DFT results

zircon-type ZrSiO₄, fluorine–hydrogen complex (F_O–Hᵢ), C1-symmetric defect with net charge 0
functional: HSE06 at r2SCAN's lattice
bond length r(H–Si) in the defect centre: 1.452 Å
bond length r(F–H) in the defect centre: 2.019 Å